| Compound | Case | Functional | Remark | Result |
|---|---|---|---|---|
| 4H-SiC(0001), with one H on each top Si atom | O atom (bonded to C and Si of the surface) of adsorbed atomic O, coverage 1.02 per nm² | PBEsol ΔSCF on r2SCAN+rVV10 geometries | at best metastable, as a reacted form is lower; a bond of the surface opens | O 1s BE (vs. E_vac of the adsorbate-free surface, one-point calibration to experiment) 536.88 eV |
| RuAl(110) (clean surface) | O atom (bonded to Mo, and to Al and 2 Ru of the surface) of intact adsorbed MoOCl4, coverage = 1.00/nm2 | PBEsol ΔSCF on r2SCAN+rVV10 geometries | its lab check passed, but had no case like this; at best metastable, as a reacted form is lower | O 1s binding energy (referenced to the Fermi level, calibrated to one measured line) 531.38 eV |
| dried amorphous SiO2 surface with strained, exposed Si and a free OH density of 1.4 nm⁻² | O atom (bonded to H and P; accepting an H bond from O, donating an H bond to O; one of 2 alike) of intact adsorbed BuPO3H2, coverage = 0.69/nm2 | r2SCAN ΔSCF on r2SCAN+rVV10 geometries | its lab check passed, but had no case like this; one small patch, and a learned potential made the glass; the surface is metastable, as it has a lower form; at best metastable, as a reacted form is lower | O 1s BE (vs. E_vac of the adsorbate-free surface, one-point calibration to experiment) 539.48 eV; O 1s core-level shift with respect to the substrate line 1.31 eV; O 1s CLS in the initial-state approximation, relative to the substrate peak 1.29 eV; ΔBE_final(O 1s) vs. substrate peak 0.02 eV |
| hydroxylated m-HfO2(-111) with terminal and bridging OH coverages of 2.3 and 2.3 nm⁻² | O atom (in C9H21O3Ti; bonded to C and Ti) of the adsorbed product of the step O-H* + Ti(OiPr)4 → O-Ti(OiPr)3* + iPrOH, coverage = 0.76/nm2 | PBEsol ΔSCF on r2SCAN+rVV10 geometries | its lab check passed, but had no case like this; the product may have lower forms | O 1s BE (vs. E_vac of the adsorbate-free surface, one-point calibration to experiment) 536.42 eV; O 1s core-level shift with respect to the substrate line 1.07 eV |